crystal, symmetry, functional, result
AuBi, P63/mmc, r2SCAN+rVV10, N(EF) 0.41 per eV per atom
Al2CS, I-42d, r2SCAN shifted to the HSE06 gap, computed absorption onset relative to the band gap 1.18 eV; threshold energy for direct absorption of 10 per micrometer 4.67 eV; direct-transition absorption coefficient α(589 nm) 0.00 per μm; theoretical maximum power conversion efficiency of a 0.5 μm thick solar cell from direct absorption 0.4 %
Cs2KU2O7, Cmcm, r2SCAN+U, heat of formation -2.9 eV/atom
Ba8In3, P-1, r2SCAN, "Ba 5p electron count per atom (filled states) 6.0; barium 5p band centre (filled states only, Fermi level at zero) -14.57 eV; In 5s electron count per atom (filled states) 1.7; indium 5s band centre (filled states only, Fermi level at zero) -4.86 eV; In 5p electron count per atom (filled states) 3.6; indium 5p band centre (filled states only, Fermi level at zero) -0.84 eV"
CsKUCl6, P-31c, r2SCAN+U, Js 0.064 T
RbPdH2, Cmcm, r2SCAN, heat of formation -0.3 eV/atom
C7H17EuO11, P-1, r2SCAN+rVV10, elastic modulus c45 -0.1 GPa; elastic modulus c46 -3.5 GPa; elastic modulus c56 0.0 GPa
RbNaPuCl6, P-31c, r2SCAN+U, magnitude of the Pu spin magnetic moment with spin-orbit coupling 3.68 Bohr magnetons; spin contribution to the total magnetic moment with SOC 3.86 μB per formula unit